DFT results

compound & space group & functional & result \\
\hline
TiNb3Al20 & P312 & r²SCAN & enthalpy of formation -0.23 eV/atom \\
BaMgGe & P4/nmm, No. 129 & r²SCAN, with independent particles & k$_{film}$(365 nm) 3.00; refractive index n of the film at 365 nm 2.75 \\